- Fm-3m Au(100)/R-3m NaHoS2(10-14) interface, fit 2: r2SCAN+rVV10 with HSE06 band edges (remark: this method failed a lab check: a barrier's change between two metals on one substrate; 4f levels left out) Schottky barrier to the conduction band 1.23 eV, Schottky barrier to the valence band 1.88 eV
- I-42m Cu2CdGeTe4(001)/Fm-3m NiO(100) heterointerface: r2SCAN+rVV10 with HSE06 band edges band offset VBM(Cu2CdGeTe4) − VBM(NiO) 1.75 eV, band offset CBM(Cu2CdGeTe4) − CBM(NiO) -2.36 eV